triclinic Sn2GaCoSb3 (space group P-1, no. 2) | r2SCAN+rVV10 | site magnetic moment (max.): 0.35 Bohr magnetons | magnetization: 0.00 T | Fermi-level spin polarization magnitude: 32 %
tetragonal Zn3Ag2O4 (space group P-42m, no. 111) | r²SCAN | site magnetic moment (max.): 0.24 Bohr magnetons | magnetization: 0.00 T | energy change from FM to the most stable non-FM ordering: -14 meV per magnetic atom
tetragonal Mn2BaSbP (space group I4mm, no. 107) | r²SCAN | site magnetic moment (max.): 3.87 Bohr magnetons | magnetization: 0.00 T | energy change from FM to the most stable non-FM ordering: -392 meV per magnetic atom
triclinic AlCaO2 (space group P-1, no. 2) | r²SCAN (remark: the magnetic order is undecided) | site magnetic moment (max.): 0.03 Bohr magnetons | magnetization: 0.01 T | Fermi-level spin polarization magnitude: 38 %